Relaxed structures from a DFT study of these cases:
- an O vacancy with added 2 H near the interface of orthorhombic Hf0.5Zr0.5O2(100) on amorphous SiO2
- an O vacancy near the interface of orthorhombic Hf0.5Zr0.5O2(100) on amorphous SiO2

They can include metastable forms and reference structures, such as a clean host or a free molecule. Learned potentials proposed many of the starting structures, and made any amorphous part.

A periodic cell (H2Hf25O173Si37Zr25, charge +3, net moment 1 μB), relaxed in r2SCAN:
262
Lattice="11.3069 0 0 0.0483 11.343 0 0 0 25.8547" pbc="T T T"
O 11.182 10.317 0.012
O 6.729 1.097 0.141
O 2.858 6.035 0.182
O 4.937 7.675 0.201
O 9.303 1.898 0.283
O 0.309 6.775 0.322
O 7.256 8.841 0.276
O 4.868 4.121 0.447
O 2.45 10.933 0.352
Zr 2.461 1.866 0.913
Zr 9.124 4.124 0.915
Hf 1.077 4.96 0.862
Hf 3.557 9.299 0.985
Zr 11.309 8.632 1.128
Zr 6.843 10.722 1.23
Zr 4.647 5.879 1.26
Hf 10.497 0.635 1.4
Hf 5.941 2.784 1.355
Hf 8.255 7.415 1.402
O 8.812 10.742 1.737
O 4.28 1.594 1.779
O 10.934 3.695 1.813
O 6.58 6.235 1.914
O 1.874 8.457 1.873
O 7.72 3.345 2.429
O 2.073 3.452 2.442
O 5.381 10.115 2.423
O 0.967 1.12 2.453
O 9.96 7.941 2.535
O 8.912 5.624 2.585
O 4.209 7.953 2.633
O 6.527 1.043 2.726
O 3.324 5.625 2.734
O 11.079 10.258 2.652
O 0.761 6.11 2.939
O 7.532 8.648 3.026
O 3.044 10.739 3.041
O 9.82 1.619 3.109
O 5.336 3.987 3.075
Zr 4.625 0.526 3.59
Zr 0.307 2.875 3.587
Zr 7.075 5.119 3.627
Zr 2.448 7.37 3.563
Zr 9.308 9.736 3.662
Hf 5.673 8.622 3.943
Hf 7.992 1.817 3.977
Hf 3.463 4.079 4.025
Hf 10.368 6.288 3.964
Hf 1.282 10.911 3.953
O 3.524 1.998 4.476
O 10.343 4.239 4.515
O 1.253 8.807 4.483
O 8.116 11.1 4.534
O 5.885 6.557 4.622
O 0.527 1.308 5.028
O 9.62 8.106 5.02
O 7.322 3.554 5.056
O 5.108 10.354 5.055
O 8.483 5.833 5.222
O 2.778 5.852 5.169
O 3.918 8.151 5.2
O 6.203 1.293 5.297
O 1.706 3.58 5.255
O 10.734 10.398 5.253
O 0.191 6.527 5.726
O 2.476 11.091 5.728
O 9.165 2.023 5.774
O 4.71 4.281 5.807
O 6.963 8.803 5.767
Zr 4.496 6.442 6.213
Zr 0.138 8.649 6.239
Zr 2.329 1.813 6.291
Zr 9.115 4.075 6.281
Zr 6.882 10.902 6.281
Hf 8.279 7.461 6.453
Hf 10.406 0.642 6.57
Hf 5.93 2.821 6.583
Hf 3.687 9.727 6.606
Hf 1.371 5.14 6.673
O 1.973 8.566 7.12
O 4.165 1.73 7.189
O 10.924 4.03 7.189
O 8.697 10.787 7.18
O 0.83 1.163 7.596
O 9.921 8 7.627
O 7.592 3.481 7.74
H 4.642 4.453 7.715
O 3.174 5.647 7.744
O 5.465 10.242 7.729
O 8.636 5.817 7.833
O 4.315 7.981 7.799
O 11.099 10.257 7.812
O 6.554 1.19 7.963
O 1.97 3.408 7.985
O 9.762 1.746 8.416
O 5.129 3.962 8.413
O 0.759 6.282 8.357
O 7.502 8.411 8.364
O 3.102 10.827 8.386
Zr 2.5 7.455 8.871
Zr 9.351 9.84 8.895
Zr 4.763 0.695 8.989
Zr 0.135 2.885 8.963
Zr 6.973 5.223 9.012
H 7.859 7.887 9.098
Hf 10.222 6.441 9.184
Hf 1.262 10.859 9.161
Hf 5.562 8.778 9.348
Hf 7.946 1.937 9.37
Hf 3.239 4.045 9.533
O 5.694 6.625 9.603
O 1.184 8.779 9.629
O 10.249 4.387 9.802
O 8.301 11.291 9.971
O 0.663 1.248 10.11
O 3.517 1.988 10.069
O 9.557 8.202 10.189
O 2.653 5.877 10.324
O 5.072 10.521 10.334
O 7.28 3.726 10.417
O 8.395 6.026 10.415
O 10.739 10.433 10.37
O 3.876 8.223 10.485
O 6.196 1.476 10.62
O 1.559 3.585 10.69
O 6.985 8.958 10.884
O 4.658 4.348 11.041
O 11.252 6.582 11.035
O 9.158 2.236 11.16
O 2.195 10.824 11.15
Zr 9.031 4.313 11.538
Zr 4.412 6.438 11.473
Zr 0.17 8.708 11.473
Zr 2.154 1.522 11.594
Hf 9.978 0.43 11.709
Zr 6.724 10.971 11.712
Hf 1.187 5.34 11.94
Hf 8.237 7.608 11.878
O 6.352 6.446 12.132
Hf 5.877 3.062 12.151
O 1.866 8.23 12.265
Hf 3.355 9.582 12.409
O 10.846 4.03 12.547
O 0.239 1.513 12.617
O 8.452 11.11 12.608
O 3.014 5.82 12.887
O 9.899 8.223 12.876
O 3.46 0.852 12.991
O 8.743 5.853 13.005
O 10.985 10.351 12.958
O 6.065 1.279 13.134
O 7.417 3.858 13.229
O 4.589 7.809 13.163
O 5.227 10.37 13.16
O 1.869 3.27 13.306
Si 0.25 2.892 13.451
O 7.268 8.353 13.509
O 4.473 3.381 13.552
Si 6.08 7.301 13.563
Si 4.816 0.486 13.842
O 0.804 5.887 13.84
Si 10.347 9.298 14.049
Si 7.78 5.198 14.177
O 2.687 9.863 14.226
Si 3.136 3.484 14.433
Si 2.295 6.122 14.396
O 6.448 6.08 14.599
O 0.323 8.694 14.801
O 10.987 2.676 14.886
O 9.205 9.612 15.135
O 2.889 4.864 15.22
O 2.569 7.447 15.24
Si 1.867 8.915 15.245
O 4.781 0.668 15.448
O 2.85 2.299 15.489
O 8.659 5.002 15.496
O 0.348 0.272 15.972
Si 11.038 1.742 16.219
Si 4.095 1.818 16.414
O 9.505 7.357 16.425
O 5.025 3.158 16.542
O 9.488 1.539 16.605
Si 9.194 8.944 16.643
Si 9.401 5.776 16.741
O 1.764 9.536 16.739
O 10.792 4.998 17.026
Si 0.527 10.495 17.171
O 0.533 2.622 17.308
O 7.477 3.065 17.289
O 7.767 9.141 17.42
O 10.437 9.676 17.4
Si 6.029 3.583 17.753
O 3.669 1.373 17.907
Si 8.669 2.156 17.855
Si 11.065 3.803 18.112
O 6.095 5.157 18.146
O 8.633 5.579 18.125
O 0.841 11.34 18.508
O 8.041 0.931 18.68
O 9.712 3.089 18.686
Si 7.062 8.913 18.9
O 5.561 2.742 19.047
Si 7.329 5.809 19.018
O 5.45 9.069 19.182
O 0.647 4.332 19.323
O 7.293 7.379 19.304
Si 4.262 1.838 19.369
O 1.25 6.911 19.684
O 7.793 9.944 19.905
Si 8.426 0.058 19.979
Si 0.294 10.958 19.984
O 0.533 9.383 20.102
O 10.052 11.27 20.102
O 4.741 0.537 20.169
O 3.292 2.655 20.396
O 7.477 5.055 20.432
Si 1.144 5.439 20.355
O 3.071 8.739 20.401
Si 1.54 8.24 20.57
Si 4.676 8.794 20.603
O 2.613 5.104 20.909
O 0.993 0.464 21.119
O 5.074 4.389 21.168
O 7.944 0.877 21.26
O 5.172 7.433 21.343
Si 3.569 3.924 21.399
Si 4.7 0.147 21.743
Si 6.571 4.613 21.69
O 0.172 5.515 21.659
O 5.057 9.916 21.717
O 1.103 7.926 22.11
O 7.179 3.248 22.28
O 3.267 0.417 22.384
Si 7.221 1.653 22.431
Si 1.697 0.663 22.533
O 5.746 1.023 22.611
O 6.48 5.755 22.845
Si 0.449 6.615 22.814
Si 5.459 7.013 22.877
O 3.399 3.695 23.01
O 1.411 2.138 23.146
O 4.081 6.692 23.665
O 10.393 6.79 23.669
O 6.189 8.206 23.737
O 1.221 10.935 23.652
O 8.115 1.408 23.775
O 1.584 6.186 23.887
Si 2.537 2.861 24.088
Si 2.806 6.94 24.647
O 3.343 1.76 24.955
Si 10.172 6.462 25.244
O 2.623 8.473 25.162
Si 5.9 8.684 25.226
Si 1.145 11.132 25.228
Si 7.934 1.924 25.258
O 1.891 3.596 25.453
O 10.667 4.796 25.482
O 7.441 3.425 25.643
O 5.224 10.114 25.618
O 0.616 1.258 25.78
O 8.635 5.92 25.83
O 9.678 8.016 25.841

A periodic cell (H2Hf25O173Si37Zr25, charge +3, net moment 1 μB), relaxed in r2SCAN:
262
Lattice="11.3069 0 0 0.0483 11.343 0 0 0 25.8547" pbc="T T T"
O 11.156 10.317 0.014
O 2.862 6.043 0.127
O 6.696 1.122 0.187
O 4.942 7.7 0.176
O 7.255 8.873 0.244
O 9.273 1.926 0.296
O 0.312 6.794 0.308
O 2.423 10.94 0.333
O 4.843 4.138 0.51
Zr 2.428 1.849 0.901
Zr 9.114 4.145 0.909
Hf 1.078 4.987 0.871
Hf 3.543 9.306 0.952
Zr 11.29 8.64 1.14
Zr 6.82 10.725 1.243
Zr 4.623 5.929 1.253
Hf 10.46 0.64 1.398
Hf 5.913 2.799 1.405
Hf 8.24 7.44 1.373
O 8.788 10.763 1.734
O 4.236 1.631 1.804
O 10.908 3.711 1.813
O 6.579 6.246 1.902
O 1.865 8.469 1.851
O 2.002 3.429 2.441
O 5.323 10.114 2.392
O 0.917 1.121 2.453
O 7.689 3.372 2.469
O 9.927 7.958 2.539
O 3.199 5.617 2.623
O 8.92 5.649 2.564
O 4.189 7.915 2.604
O 11.048 10.264 2.654
O 6.476 1.056 2.769
O 0.716 6.142 2.938
O 7.498 8.687 2.973
O 3 10.757 3.03
O 9.773 1.633 3.116
O 5.289 4.036 3.163
Zr 4.566 0.52 3.607
Zr 0.212 2.863 3.603
Zr 7.126 5.162 3.607
Zr 2.412 7.381 3.552
Zr 9.291 9.737 3.677
Hf 3.308 4.074 3.911
Hf 5.653 8.626 3.908
Hf 7.948 1.824 4.023
Hf 10.338 6.327 3.992
Hf 1.241 10.927 3.961
O 3.501 2.018 4.483
O 10.295 4.263 4.516
O 1.229 8.817 4.471
O 8.107 11.106 4.525
O 5.831 6.532 4.587
O 0.504 1.317 5.041
H 5.376 4.207 5.012
O 5.089 10.348 5.023
O 7.251 3.583 5.109
O 2.799 5.83 5.115
O 9.598 8.127 5.05
O 1.671 3.589 5.245
O 8.455 5.863 5.225
O 3.879 8.178 5.168
O 10.729 10.412 5.259
O 6.224 1.261 5.373
O 0.207 6.534 5.716
O 6.941 8.781 5.671
O 2.476 11.117 5.715
O 9.15 2.047 5.782
O 4.748 4.236 5.763
Zr 4.478 6.521 6.192
Zr 2.316 1.824 6.3
Zr 9.1 4.102 6.299
Zr 0.127 8.665 6.258
Zr 6.888 10.818 6.286
Hf 8.249 7.497 6.546
Hf 10.376 0.643 6.606
Hf 3.662 9.745 6.611
Hf 5.976 2.715 6.731
Hf 1.367 5.15 6.68
O 1.978 8.555 7.115
O 4.156 1.762 7.229
O 10.922 4.04 7.187
O 8.699 10.82 7.169
O 0.826 1.15 7.607
O 9.961 7.955 7.637
O 3.221 5.638 7.684
O 5.417 10.262 7.683
O 7.624 3.452 7.803
O 8.658 5.787 7.829
O 4.344 7.985 7.771
O 11.056 10.235 7.826
H 4.662 4.652 7.855
O 6.538 1.175 8.043
O 1.972 3.411 7.982
O 7.536 8.548 8.267
O 9.764 1.75 8.428
O 5.165 4.015 8.406
O 0.797 6.264 8.365
O 3.068 10.826 8.386
Zr 2.542 7.454 8.887
Zr 9.24 9.745 8.909
Zr 4.74 0.625 9.031
Zr 0.139 2.874 8.974
Zr 7.034 5.217 9.05
Hf 10.241 6.422 9.192
Hf 1.215 10.841 9.166
Hf 5.738 8.714 9.281
Hf 7.968 1.919 9.434
Hf 3.26 3.985 9.553
O 5.723 6.6 9.582
O 1.223 8.767 9.631
O 10.265 4.356 9.81
O 8.307 11.281 9.981
O 0.629 1.224 10.138
O 3.515 1.954 10.07
O 9.633 8.154 10.217
O 2.692 5.84 10.302
O 5.153 10.448 10.293
O 8.445 5.987 10.434
O 10.727 10.385 10.377
O 7.295 3.713 10.46
O 3.926 8.184 10.469
O 6.195 1.453 10.676
O 1.58 3.555 10.7
O 7.073 8.963 10.884
O 11.292 6.541 11.032
O 4.67 4.306 11.054
O 9.179 2.214 11.188
O 2.235 10.814 11.152
Zr 4.439 6.413 11.461
Zr 0.173 8.675 11.465
Zr 2.159 1.495 11.615
Zr 9.058 4.292 11.571
Hf 10.021 0.403 11.714
Zr 6.751 10.95 11.735
Hf 8.272 7.59 11.855
Hf 1.224 5.32 11.951
O 6.384 6.435 12.112
Hf 5.897 3.038 12.196
O 1.886 8.177 12.243
Hf 3.378 9.509 12.361
O 10.877 4.018 12.557
O 8.485 11.099 12.612
O 0.267 1.496 12.653
O 3.049 5.806 12.89
O 9.922 8.2 12.884
O 3.491 0.938 13.004
O 8.768 5.84 13.019
O 11.019 10.326 12.958
O 4.618 7.791 13.147
O 5.204 10.376 13.134
O 6.1 1.263 13.192
O 1.888 3.281 13.325
O 7.45 3.842 13.255
Si 0.274 2.885 13.474
Si 6.112 7.292 13.545
O 7.289 8.351 13.49
O 4.511 3.408 13.595
O 0.834 5.889 13.843
Si 4.818 0.482 13.852
Si 10.373 9.279 14.05
Si 7.804 5.191 14.189
O 2.701 9.856 14.173
Si 2.325 6.127 14.396
Si 3.158 3.493 14.451
O 6.47 6.077 14.589
O 0.348 8.681 14.806
O 10.982 2.683 14.9
O 9.232 9.604 15.134
O 2.908 4.875 15.237
O 2.607 7.459 15.228
Si 1.898 8.924 15.22
O 4.764 0.643 15.463
O 2.858 2.308 15.502
O 8.673 5.004 15.514
O 0.357 0.28 15.961
Si 11.039 1.743 16.227
Si 4.098 1.81 16.422
O 9.525 7.359 16.44
O 5.043 3.14 16.546
O 9.495 1.528 16.635
Si 9.223 8.948 16.645
O 1.805 9.561 16.71
Si 9.418 5.779 16.754
O 10.808 5.001 17.04
Si 0.558 10.501 17.154
O 0.54 2.619 17.315
O 7.49 3.071 17.308
O 7.799 9.16 17.425
O 10.475 9.675 17.394
Si 6.036 3.582 17.758
O 3.663 1.383 17.918
Si 8.678 2.161 17.879
Si 11.08 3.802 18.12
O 6.101 5.16 18.14
O 8.646 5.582 18.137
O 0.824 0.003 18.493
O 8.03 0.956 18.718
O 9.726 3.094 18.702
Si 7.081 8.926 18.897
Si 7.332 5.816 19.013
O 5.555 2.756 19.059
O 5.468 9.093 19.172
O 0.672 4.327 19.324
O 7.297 7.388 19.292
Si 4.255 1.853 19.376
O 1.262 6.916 19.67
O 7.809 9.948 19.916
Si 8.439 0.063 19.997
Si 0.312 10.97 19.964
O 0.547 9.394 20.081
O 10.069 11.284 20.075
O 4.724 0.545 20.172
Si 1.148 5.449 20.349
O 3.287 2.668 20.409
O 7.472 5.063 20.429
O 3.083 8.741 20.387
Si 1.549 8.249 20.552
Si 4.688 8.806 20.586
O 2.609 5.121 20.93
O 1.002 0.475 21.107
O 5.07 4.399 21.185
O 7.98 0.857 21.305
O 5.196 7.444 21.316
Si 3.564 3.936 21.413
O 0.154 5.536 21.636
Si 4.69 0.152 21.743
Si 6.574 4.619 21.689
O 5.054 9.924 21.712
O 1.095 7.944 22.09
O 7.186 3.25 22.27
O 3.261 0.415 22.4
Si 7.22 1.656 22.439
Si 1.69 0.67 22.529
O 5.74 1.034 22.601
O 6.489 5.767 22.84
Si 0.437 6.633 22.792
Si 5.471 7.028 22.852
O 3.392 3.707 23.025
O 1.404 2.145 23.146
O 4.082 6.714 23.625
O 1.19 10.943 23.641
O 10.388 6.805 23.659
O 6.192 8.226 23.713
O 8.075 1.423 23.81
O 1.578 6.199 23.853
Si 2.523 2.871 24.094
Si 2.805 6.953 24.602
O 3.327 1.766 24.96
O 2.63 8.486 25.127
Si 10.171 6.475 25.233
Si 5.897 8.715 25.195
Si 1.109 11.134 25.216
Si 7.892 1.947 25.287
O 1.874 3.598 25.467
O 10.663 4.813 25.487
O 5.215 10.139 25.595
O 7.402 3.447 25.677
O 0.58 1.26 25.769
O 8.627 5.935 25.81
O 9.675 8.027 25.835

A periodic cell (H2Hf25O173Si37Zr25, charge +4), relaxed in r2SCAN:
262
Lattice="11.3069 0 0 0.0483 11.343 0 0 0 25.8547" pbc="T T T"
O 11.173 10.349 -0.001
O 6.754 1.076 0.117
O 2.818 6.074 0.241
O 4.908 7.747 0.181
O 9.302 1.915 0.27
O 7.232 8.853 0.275
O 2.441 10.976 0.337
O 0.241 6.769 0.353
O 4.882 4.16 0.655
Hf 1.024 4.947 0.814
Zr 2.467 1.888 0.894
Zr 9.094 4.131 0.897
Hf 3.541 9.361 0.999
Zr 11.306 8.657 1.107
Zr 4.633 6.002 1.244
Zr 6.85 10.72 1.248
Hf 5.974 2.712 1.317
Hf 10.501 0.648 1.387
Hf 8.255 7.451 1.417
O 8.818 10.749 1.733
O 4.278 1.552 1.754
O 10.898 3.717 1.802
O 1.861 8.478 1.878
O 6.534 6.277 2.045
O 7.68 3.401 2.441
O 2.045 3.502 2.416
O 0.959 1.14 2.451
O 9.976 7.96 2.53
O 5.402 10.129 2.462
O 8.92 5.662 2.585
O 4.215 7.988 2.614
O 11.078 10.276 2.645
O 6.527 1.075 2.723
O 3.553 5.641 2.873
O 0.828 6.091 2.945
O 7.539 8.667 3.029
O 3.035 10.724 3.016
O 9.796 1.638 3.095
O 5.321 3.72 3.253
Zr 2.454 7.398 3.548
Zr 4.605 0.521 3.592
Zr 0.254 2.869 3.587
Zr 7.176 5.199 3.686
Zr 9.311 9.766 3.67
Hf 7.993 1.837 4.006
H 5.661 3.195 3.991
Hf 10.414 6.3 3.954
Hf 5.682 8.628 3.983
Hf 1.274 10.92 3.958
Hf 3.299 4.062 4.058
O 3.445 1.975 4.462
O 10.321 4.24 4.502
O 1.259 8.807 4.484
O 8.109 11.151 4.528
O 6.018 6.563 4.86
O 0.502 1.306 5.035
O 9.635 8.128 4.995
O 7.277 3.608 5.087
O 5.088 10.351 5.06
O 2.669 5.868 5.19
O 8.552 5.854 5.21
O 3.923 8.101 5.173
O 10.734 10.402 5.25
O 6.148 1.359 5.299
O 1.631 3.578 5.259
O 4.641 4.274 5.732
O 0.149 6.533 5.728
O 7.01 8.89 5.727
O 2.47 11.079 5.726
O 9.155 2.041 5.778
Zr 4.358 6.35 6.21
Zr 0.133 8.655 6.25
Zr 2.301 1.8 6.305
Zr 9.079 4.077 6.311
Zr 6.861 10.966 6.287
Hf 8.284 7.515 6.404
Hf 10.387 0.636 6.598
Hf 3.676 9.699 6.61
Hf 5.844 2.885 6.714
Hf 1.288 5.145 6.713
O 1.974 8.534 7.103
O 4.132 1.767 7.229
O 10.854 4.071 7.236
O 8.688 10.79 7.166
O 0.827 1.141 7.615
O 9.901 7.966 7.6
O 3.089 5.645 7.726
O 5.454 10.23 7.715
O 7.63 3.443 7.785
O 8.398 5.864 7.811
O 4.324 7.93 7.764
O 11.085 10.236 7.812
O 6.531 1.185 7.967
O 1.933 3.403 7.954
O 7.484 8.431 8.303
O 9.773 1.707 8.424
O 5.223 4.063 8.365
O 0.712 6.296 8.366
O 3.093 10.791 8.372
Zr 2.487 7.442 8.881
Zr 9.324 9.81 8.896
Zr 4.768 0.658 9.018
Zr 0.158 2.869 9.008
H 7.787 7.801 8.974
Zr 6.91 5.075 9.137
Hf 10.163 6.388 9.186
Hf 1.257 10.844 9.177
Hf 5.569 8.765 9.332
Hf 7.973 1.875 9.399
Hf 3.376 4.047 9.369
O 5.751 6.632 9.538
O 1.189 8.781 9.621
O 10.232 4.352 9.804
O 8.245 11.233 9.919
O 3.532 1.992 10.001
O 0.629 1.221 10.147
O 9.546 8.154 10.165
O 2.707 5.828 10.264
O 5.06 10.483 10.349
O 3.88 8.186 10.445
O 10.722 10.394 10.375
O 7.323 3.642 10.509
O 8.412 5.955 10.46
O 6.193 1.428 10.636
O 1.593 3.562 10.637
O 6.989 8.926 10.857
O 4.732 4.337 10.986
O 11.269 6.545 10.994
O 2.235 10.845 11.128
O 9.208 2.182 11.164
Zr 4.427 6.408 11.445
Zr 0.163 8.658 11.465
Zr 2.194 1.556 11.569
Zr 9.061 4.274 11.599
Hf 10.068 0.41 11.743
Zr 6.743 10.931 11.727
Hf 1.23 5.296 11.882
Hf 8.237 7.575 11.863
O 6.361 6.42 12.114
Hf 5.903 3.033 12.183
O 1.879 8.214 12.223
Hf 3.368 9.567 12.376
O 10.89 3.994 12.535
O 8.492 11.082 12.564
O 0.309 1.487 12.663
O 3.037 5.808 12.842
O 9.895 8.2 12.861
O 3.512 0.923 12.96
O 8.756 5.838 13.032
O 11.015 10.31 12.969
O 4.597 7.802 13.119
O 6.114 1.258 13.163
O 5.215 10.37 13.159
O 1.916 3.288 13.276
O 7.442 3.84 13.26
Si 0.308 2.884 13.468
Si 6.081 7.291 13.543
O 7.261 8.351 13.476
O 4.513 3.417 13.559
Si 4.831 0.492 13.842
O 0.824 5.881 13.776
Si 10.352 9.259 14.051
Si 7.785 5.193 14.203
O 2.669 9.876 14.172
Si 2.304 6.13 14.35
Si 3.165 3.503 14.427
O 6.446 6.081 14.588
O 0.33 8.65 14.791
O 11.06 2.704 14.91
O 9.211 9.58 15.135
O 2.9 4.888 15.194
O 2.597 7.459 15.18
Si 1.875 8.916 15.208
O 4.776 0.678 15.446
O 2.858 2.318 15.474
O 8.645 5.008 15.531
O 0.361 0.277 15.983
Si 11.057 1.749 16.231
Si 4.095 1.833 16.41
O 9.521 7.348 16.449
O 5.015 3.18 16.543
O 9.491 1.565 16.565
Si 9.207 8.933 16.656
O 1.784 9.533 16.701
Si 9.405 5.77 16.774
O 10.788 4.975 17.044
Si 0.551 10.484 17.164
O 7.468 3.075 17.263
O 0.532 2.602 17.354
O 7.784 9.136 17.441
O 10.458 9.671 17.393
Si 8.653 2.152 17.818
Si 6.029 3.598 17.751
O 3.665 1.384 17.9
Si 11.045 3.784 18.139
O 6.109 5.167 18.164
O 8.647 5.587 18.166
O 0.888 11.288 18.518
O 8.016 0.911 18.613
O 9.683 3.067 18.686
Si 7.06 8.919 18.916
O 5.564 2.749 19.043
Si 7.335 5.82 19.047
O 5.44 9.06 19.182
O 7.295 7.39 19.34
Si 4.262 1.85 19.358
O 0.6 4.317 19.366
O 1.179 6.912 19.704
Si 8.412 0.084 19.939
O 7.768 9.973 19.918
Si 0.281 10.959 19.981
O 10.042 11.304 20.042
O 4.739 0.549 20.16
O 0.477 9.385 20.178
O 3.287 2.671 20.379
Si 1.104 5.439 20.374
O 3.032 8.734 20.361
O 7.476 5.071 20.469
Si 1.507 8.238 20.582
Si 4.636 8.789 20.584
O 2.588 5.123 20.902
O 0.971 0.487 21.11
O 5.057 4.426 21.142
O 7.951 0.959 21.197
Si 3.557 3.946 21.371
O 5.106 7.431 21.351
Si 4.691 0.148 21.728
Si 6.542 4.635 21.704
O 0.158 5.503 21.701
O 4.998 9.911 21.705
O 1.132 7.905 22.14
O 7.116 3.264 22.319
O 3.266 0.462 22.376
Si 7.216 1.666 22.402
Si 1.692 0.684 22.511
O 5.769 0.98 22.602
Si 0.433 6.615 22.838
O 6.425 5.772 22.869
Si 5.408 7.033 22.884
O 3.401 3.718 22.989
O 1.408 2.152 23.145
O 1.221 10.954 23.637
O 8.133 1.411 23.738
O 4.042 6.72 23.71
O 10.368 6.823 23.677
O 6.147 8.244 23.722
O 1.539 6.188 23.952
Si 2.542 2.883 24.061
Si 2.761 6.972 24.68
O 3.371 1.813 24.954
Si 7.948 1.915 25.219
Si 10.122 6.484 25.241
O 2.564 8.503 25.197
Si 5.882 8.744 25.204
Si 1.135 11.162 25.206
O 1.885 3.621 25.423
O 10.606 4.802 25.449
O 7.418 3.406 25.625
O 5.216 10.167 25.634
O 0.614 1.288 25.77
O 8.586 5.943 25.85
O 9.645 8.045 25.842
